First-principles data

compound	case	functional	remark	nearest-neighbor Mo–N distance (4 N atoms) [Å]	Mo–N stretching force constant for the 4 nearest N neighbors [eV/Å²]
hexagonal gallium mononitride	molybdenum at the gallium position (Mo(Ga)), q = +3	DFT-PBEsol	from a small supercell, whose images affect the defect strongly	1.87	19.1